{"compound": "trigonal LaYO₃", "space_group": "P3m1", "system": "superlattice, 3/3 stacking", "method": "HSE06+BSE", "refractive index n at 589 nm with electron-hole interaction": 2.142}
{"compound": "tetragonal ordered In₀.₄Al₀.₆N", "space_group": "I4̄m2", "method": "TM", "mean atomic volume [Å³/atom]": 12.3}
{"compound": "cubic TiIrCdAl", "space_group": "F4̄3m", "method": "PBEsol", "lowest optical phonon frequency at Γ (imaginary shown as negative) [cm⁻¹]": 104.9}
{"compound": "rhombohedral CdZn₄S₃Te₂", "space_group": "R3m", "method": "Stillinger-Weber (force field)", "elastic modulus C44 [GPa]": 27.90, "Poisson's ratio (Voigt–Reuss–Hill average)": 0.325, "longitudinal sound velocity vl (polycrystalline) [km s⁻¹]": 5.278, "S-wave velocity of the polycrystalline material [km s⁻¹]": 2.689, "elastic-constant Debye temperature TD [K]": 310.0}